vanadium disilicide (P6₂22), C40 structure, uniaxial tension along [21̄1̄0], all other stress components relaxed; DFT-r2SCAN (remark: run without spin, though a magnetic state lies lower at the highest stress); strain energy at 15% tensile strain 220.8 meV/atom; strain energy at 17.5% tensile strain 279.0 meV/atom; strain energy at 20% tensile strain 337.7 meV/atom; strain energy at 22.5% tensile strain 395.2 meV/atom
hafnium(III) nitride (Fm3̄m), tensile loading in the [111] direction, uniaxial stress state; DFT-r2SCAN; strain energy at 15% tensile strain 248.1 meV/atom; strain energy at 17.5% tensile strain 334.5 meV/atom
Hf (P63/mmc), in tension along [2-1-10], other stresses relaxed; DFT-r2SCAN; strain energy at 1% tensile strain 1.1 meV/atom; strain energy at 2.5% tensile strain 6.3 meV/atom; strain energy at 5% tensile strain 23.0 meV/atom; strain energy at 6.2% tensile strain 33.9 meV/atom; strain energy at 6.9% tensile strain 40.2 meV/atom; strain energy at 7.5% tensile strain 45.3 meV/atom
indium monophosphide (F4̄3m), ordered substitutional alloy with As occupying 1/8 of the P sites, In₈P₇As (F4̄3m), uncharged cell, stretched in the [111] direction with all other strains free to relax; DFT-r2SCAN; strain energy at 15% tensile strain 169.5 meV/atom; strain energy at 16.4% tensile strain 195.3 meV/atom; strain energy at 17.5% tensile strain 217.2 meV/atom; strain energy at 18.8% tensile strain 240.7 meV/atom; strain energy at 20% tensile strain 263.1 meV/atom
SiC (F-43m), in hydrostatic tension; DFT-r2SCAN; stored elastic energy at 12% mean normal strain 674.6 meV/atom; stored elastic energy at 14% mean normal strain 868.4 meV/atom; stored elastic energy at 16% mean normal strain 1072.7 meV/atom; stored elastic energy at 18% mean normal strain 1284.0 meV/atom; stored elastic energy at 20% mean normal strain 1499.3 meV/atom
PtSi (Pnma), MnP-type structure, axes b < a < c, in tension along [010], other stresses relaxed; DFT-r2SCAN (remark: in r2SCAN the structure is unstable, or nearly so, even before it's strained); strain energy at 1% tensile strain 0.8 meV/atom; strain energy at 2.5% tensile strain 5.0 meV/atom; strain energy at 5% tensile strain 19.7 meV/atom; strain energy at 7.5% tensile strain 43.5 meV/atom; strain energy at 10% tensile strain 75.5 meV/atom; strain energy at 12.5% tensile strain 113.7 meV/atom
W5Si3 (I4/mcm), W5Si3-type structure, in tension along [001], other stresses relaxed; DFT-r2SCAN (remark: past the first instability in r2SCAN); strain energy at 37.5% tensile strain 760.6 meV/atom; strain energy at 40% tensile strain 823.7 meV/atom; strain energy at 42.5% tensile strain 886.1 meV/atom; strain energy at 45% tensile strain 947.2 meV/atom
indium monoarsenide (F4̄3m), tensile loading in the [210] direction, uniaxial stress state; DFT-r2SCAN; strain energy at 26.2% tensile strain 283.1 meV/atom; strain energy at 27.5% tensile strain 300.2 meV/atom
metallic silver (Fm3̄m), tensile loading in the [100] direction, uniaxial stress state; DFT-r2SCAN (remark: past the first instability in r2SCAN); strain energy at 42.5% tensile strain 392.0 meV/atom
elemental ruthenium (P6₃/mmc), ordered substitutional alloy with W occupying 1/16 of the Ru sites, Ru₁₅W (P6̄m2), uncharged cell, stretched in the [0001] direction with all other strains free to relax; DFT-r2SCAN; strain energy at 1% tensile strain 2.4 meV/atom; strain energy at 2.5% tensile strain 14.8 meV/atom; strain energy at 5% tensile strain 56.5 meV/atom; strain energy at 7.5% tensile strain 120.7 meV/atom; strain energy at 10% tensile strain 202.8 meV/atom; strain energy at 11.2% tensile strain 248.9 meV/atom
Cu (Fm-3m), ordered alloy with La on 1 of 16 Cu sites, neutral Cu15La cell of symmetry Im-3m, in tension along [110], other stresses relaxed; DFT-r2SCAN; strain energy at 6.2% tensile strain 5.4 meV/atom; strain energy at 7.5% tensile strain 6.7 meV/atom
scandium(III) nitride (Fm3̄m), tensile loading in the [100] direction, uniaxial stress state; DFT-r2SCAN; strain energy at 1% tensile strain 1.2 meV/atom; strain energy at 2.5% tensile strain 7.3 meV/atom
tungsten(IV) selenide (P6₃/mmc), 2H structure, (101̄0)[1̄21̄0] shear strain applied, other strain components free to relax; r2SCAN+rVV10; stored elastic energy under 21% shear deformation 180.9 meV/atom; stored elastic energy under 24.5% shear deformation 226.7 meV/atom
aluminium nitride (P6₃mc), ordered substitutional alloy with Be occupying 1/8 of the Al sites, wurtzite, charge-neutral Al₇BeN₈ supercell, space group P3m1, uniaxial tension along [0001], other stress components relaxed; DFT-r2SCAN (remark: the cell distorts with no load, and only one orientation of that was followed); strain energy at 15% tensile strain 173.7 meV/atom; strain energy at 16.5% tensile strain 205.6 meV/atom; strain energy at 17.5% tensile strain 227.0 meV/atom; strain energy at 18.8% tensile strain 253.3 meV/atom; strain energy at 20% tensile strain 277.7 meV/atom
nickel monogermanide (Pnma), isostructural with MnP, axes chosen so that b < a < c, pulled parallel to [001], only the axial stress nonzero; DFT-r2SCAN; strain energy at 1% tensile strain 0.5 meV/atom; strain energy at 2.5% tensile strain 3.1 meV/atom; strain energy at 5% tensile strain 11.4 meV/atom; strain energy at 6.2% tensile strain 17.0 meV/atom; strain energy at 6.9% tensile strain 20.2 meV/atom; strain energy at 7.5% tensile strain 23.4 meV/atom
titanium monoaluminide (P4/mmm), L1₀ lattice, pulled along [110], remaining stresses relaxed; DFT-r2SCAN (remark: past the first instability in r2SCAN); strain energy at 7.5% tensile strain 37.0 meV/atom; strain energy at 10% tensile strain 59.3 meV/atom; strain energy at 12.5% tensile strain 83.6 meV/atom; strain energy at 13.9% tensile strain 98.0 meV/atom; strain energy at 15% tensile strain 108.6 meV/atom; strain energy at 15.6% tensile strain 114.6 meV/atom
gallium monophosphide (F4̄3m), (111)[112̄] shear loading, all other σij = 0; DFT-r2SCAN; stored elastic energy under 42% shear deformation 328.2 meV/atom; stored elastic energy under 45.5% shear deformation 366.7 meV/atom; stored elastic energy under 49% shear deformation 403.6 meV/atom; stored elastic energy under 52.5% shear deformation 439.2 meV/atom
Rh (Fm-3m), in uniaxial strain normal to (110), lateral lattice held; DFT-r2SCAN (remark: run without spin, though a magnetic state lies lower at the highest stress; past the first instability in r2SCAN); strain energy at 48% tensile strain 1288.6 meV/atom; strain energy at 51% tensile strain 1381.4 meV/atom; strain energy at 54% tensile strain 1473.6 meV/atom; strain energy at 57% tensile strain 1564.9 meV/atom
niobium trialuminide (I4/mmm), D0₂₂ structure, uniaxial compression along [100], other stresses relaxed; DFT-r2SCAN; strain energy at 0.8% compressive strain 0.7 meV/atom; strain energy at 2% compressive strain 4.5 meV/atom; strain energy at 4% compressive strain 18.2 meV/atom; strain energy at 6% compressive strain 41.4 meV/atom; strain energy at 8% compressive strain 74.0 meV/atom; strain energy at 10% compressive strain 115.5 meV/atom
beryllium monoxide (P6₃mc), wurtzite, (101̄0)[1̄21̄0] shear, all other stress components relaxed; DFT-r2SCAN; stored elastic energy under 1.4% shear deformation 0.7 meV/atom; stored elastic energy under 3.5% shear deformation 4.3 meV/atom; stored elastic energy under 7% shear deformation 17.1 meV/atom; stored elastic energy under 10.5% shear deformation 37.8 meV/atom; stored elastic energy under 14% shear deformation 65.5 meV/atom; stored elastic energy under 17.5% shear deformation 98.9 meV/atom
Co (P63/mmc), in shear on (0001) along [1-100], other stresses relaxed; DFT-PBEsol; stored elastic energy under 1.4% shear deformation 0.7 meV/atom; stored elastic energy under 3.5% shear deformation 4.4 meV/atom; stored elastic energy under 7% shear deformation 17.0 meV/atom; stored elastic energy under 8.8% shear deformation 25.5 meV/atom; stored elastic energy under 9.4% shear deformation 28.6 meV/atom; stored elastic energy under 10.5% shear deformation 34.5 meV/atom
dinickel silicide (Pnma), isostructural with Co₂Si, axes chosen so that b < a < c, pulled parallel to [100], only the axial stress nonzero; DFT-r2SCAN; strain energy at 6.6% tensile strain 13.7 meV/atom; strain energy at 6.9% tensile strain 14.6 meV/atom; strain energy at 7.2% tensile strain 15.5 meV/atom; strain energy at 7.5% tensile strain 16.5 meV/atom; strain energy at 10% tensile strain 23.1 meV/atom
osmium (P6₃/mmc), tensile loading in the [101̄0] direction, uniaxial stress state; DFT-r2SCAN; strain energy at 1% tensile strain 2.9 meV/atom; strain energy at 2.5% tensile strain 17.5 meV/atom; strain energy at 5% tensile strain 65.2 meV/atom; strain energy at 7.5% tensile strain 136.7 meV/atom; strain energy at 10% tensile strain 225.9 meV/atom; strain energy at 12.5% tensile strain 327.1 meV/atom
tantalum(IV) carbide (Fm3̄m), (001)[110] shear loading, all other σij = 0; DFT-r2SCAN (remark: past the first instability in r2SCAN); stored elastic energy under 21% shear deformation 279.9 meV/atom; stored elastic energy under 24.5% shear deformation 369.1 meV/atom; stored elastic energy under 25.7% shear deformation 400.3 meV/atom; stored elastic energy under 28% shear deformation 460.3 meV/atom; stored elastic energy under 31.5% shear deformation 546.5 meV/atom